DFT results

The reaction Al(CH3)* + F* + CH4(g) → Al(CH3)2* + HF(g) at a top Al atom (originally bonded to 5 F) on amorphous-state AlF₃ (1.39 nm² surface cell) was studied in rev-vdW-DF2//r2SCAN+rVV10 (remark: not checked against measurements; a state may be metastable; one site of one small amorphous model), where its energy of reaction for ligand uptake equals 2.95 eV.
Within RPBE//r2SCAN+rVV10, the reaction Al(dmae)* + F* + Hdmae(g) → Al(dmae)2* + HF(g) (dmae = 2-dimethylaminoethoxide) at a top Al atom (originally bonded to 3 O and 3 F) on fluorinated α-Al₂O₃(0001) with 15.3 F/nm² (1.37 nm² surface cell) (remark: not checked against measurements; a state may be metastable) is found to have an energy of reaction for ligand uptake of 1.43 eV.